Q: What does GGA-PBEsol give for tetragonal Ti$_2$RuZn (#123)?
A: The Debye temperature from elastic constants is 446.2 K.

Q: What does GGA-PBEsol give for SrMgSbH (P3m1)?
A: The Debye temperature from elastic constants is 260.7 K.

Q: What does PET-OMAD-S (machine-learned potential) give for TaW2B6 (R-3m)?
A: The Debye temperature from elastic constants is 566.0 K.

Task: estimate the HSE06 result for Nb5Pt (C2/m).
Answer: Debye temperature from elastic constants 325.0 K

Q: What does GGA-PBEsol give for triclinic Na$_2$YKI$_5$Br (#1)?
A: The Debye temperature from elastic constants is 108.0 K.

Q: What does GGA-PBEsol give for rhombohedral Cs$_3$TlF$_4$ (#160)?
A: The Debye temperature from elastic constants is 142.0 K.

Q: What does GGA-PBEsol give for triclinic Ag$_2$TaAsO$_6$ (#2)?
A: The Debye temperature from elastic constants is 251.5 K.

Q: What does MACE-MPA-0 (machine-learned potential) give for triclinic ordered SrSn$_{0.25}$Si$_{0.5}$Ge$_{0.25}$O$_3$ (#1)?
A: The Debye temperature from elastic constants is 355.4 K.

Q: What does PET-OMat-S (machine-learned potential) give for orthorhombic Ge$_3$C (#44)?
A: The Debye temperature from elastic constants is 271.9 K.

Q: What does GGA-PBEsol give for SrCaAlGa (F-43m)?
A: The Debye temperature from elastic constants is 286.3 K.

Q: What does GGA-PBEsol give for hexagonal BaPdSb (#187)?
A: The Debye temperature from elastic constants is 186.3 K.

Task: estimate the PET-OMat-S (machine-learned potential) result for tetragonal BeCd$_2$HgTe$_4$ (#121).
Answer: Debye temperature from elastic constants 175.6 K

Task: estimate the GGA-PBEsol result for orthorhombic ordered In$_{0.5}$Ga$_{0.5}$As$_{0.25}$Sb$_{0.75}$ (#25).
Answer: Debye temperature from elastic constants 228.1 K

Task: estimate the GGA-PBEsol result for Ta2WTiC4 (Amm2).
Answer: Debye temperature from elastic constants 516.5 K

Task: estimate the PET-OMat-S (machine-learned potential) result for orthorhombic ordered Sn$_{0.5}$Ge$_{0.125}$Si$_{0.375}$ (#25).
Answer: Debye temperature from elastic constants 281.6 K

Q: What does GGA-PBEsol give for monoclinic In$_3$PAsSb (#8)?
A: The Debye temperature from elastic constants is 230.1 K.

In the lab, Al2O3 (phase not stated) shows a Debye temperature of 923 K.
Q: What does GGA-PBEsol give for theta-Al$_2$O$_3$ (#12)?
A: The Debye temperature from elastic constants is 839.0 K.

Q: What does GGA-PBEsol give for triclinic CsGeTeS$_2$ (#1)?
A: The Debye temperature from elastic constants is 135.3 K.

Task: estimate the SG4 result for tetragonal CdHfN$_2$ (#141).
Answer: Debye temperature from elastic constants 425.9 K

Q: What does GGA-PBEsol give for monoclinic Ta$_2$Li (#11)?
A: The Debye temperature from elastic constants is 200.4 K.

Task: estimate the GGA-PBEsol result for trigonal Al$_3$PN$_2$ (#156).
Answer: Debye temperature from elastic constants 608.7 K

Q: What does GGA-PBEsol give for tetragonal MgTaPt$_2$ (#123)?
A: The Debye temperature from elastic constants is 327.9 K.

Q: What does GGA-PBEsol give for LuZrPSe (R3m)?
A: The Debye temperature from elastic constants is 337.1 K.

Q: What does GGA-PBEsol give for monoclinic Sc$_2$InN$_3$ (#10)?
A: The Debye temperature from elastic constants is 687.8 K.

Q: What does rVV10 give for triclinic Sb$_2$SnSe$_5$ (#1)?
A: The Debye temperature from elastic constants is 109.7 K.

Q: What does r²SCAN give for tetragonal CuAl$_3$P$_2$Se$_2$ (#115)?
A: The Debye temperature from elastic constants is 394.3 K.

Q: What does GGA-PBEsol give for Zr3MoIr2 (Cmmm)?
A: The Debye temperature from elastic constants is 321.7 K.

Q: What does HSE06 give for monoclinic Ta$_2$Ru$_2$NiCo$_3$ (#12)?
A: The Debye temperature from elastic constants is 478.0 K.

Q: What does HISS give for tetragonal ScCuAl$_2$ (#123)?
A: The Debye temperature from elastic constants is 523.5 K.

Q: What does PET-OMAD-S (machine-learned potential) give for GaAl2Sb3 (C2221)?
A: The Debye temperature from elastic constants is 266.0 K.

Q: What does GGA-PBEsol give for orthorhombic SrPd$_2$Al (#59)?
A: The Debye temperature from elastic constants is 238.6 K.

Task: estimate the PET-OMAD-S (machine-learned potential) result for orthorhombic CaZnO$_2$ (#62).
Answer: Debye temperature from elastic constants 511.6 K